DFT results

Al3Cr2(001) surface [P4132], film thickness 8.1 Å by DFT-PBEsol (remark: doubtful) -> average nearest-neighbor distance 2.486 Å, film thickness (nucleus to nucleus) 7.444 Å, min. internuclear distance 2.238 Å
SnCu2Te3(010) surface [Imm2], film thickness 6.4 Å by WC (remark: doubtful: the gap is so narrow that the bands may be crossed or inverted) -> calculated Eg 0.0 eV
Mo2WNb3, thin (010)-oriented layer, film thickness ca. 8 Å, Miller indices {100} in the underlying tetragonal lattice, Ta substitution at the outermost Mo positions by DFT-HSE06 -> calculated Eg 0.0 eV
diiron silicide(11-20) surface [P-3m1], film thickness 7.8 Å by DFT-HSE06 (remark: doubtful) -> electron work function 4.6 eV
titanium trisulfide [P21/m], I_S (site 1 of 3), x_I = 16.7% by HSE06+D3(BJ) -> calculated HOMO-LUMO energy gap ΔEHL 0.000 eV
SnHfO4 [Pmn21], N_O (next to 2 Hf and 1 Sn), x_N = 6.25% by HSE06@PBE -> calculated largest eigenvalue gap in the neighborhood of the Fermi level 2.367 eV, calculated HOMO-LUMO energy gap ΔEHL 2.367 eV, net magnetic moment of the simulation cell (spin only) 1 μB, largest atomic spin magnetic moment 0.284 μB
SnY2CaN [P4/mmm], Ca_Y×, 30-atom host supercell by r2SCAN+D3(BJ) -> DOS within ~0.4 eV of EF 0.355 states/eV per atom
PtHf6Te2(10-10) surface [P-62m], film thickness 19.8 Å by DFT-PBEsol -> DOS within ~0.2 eV of EF 0.802 states/eV per atom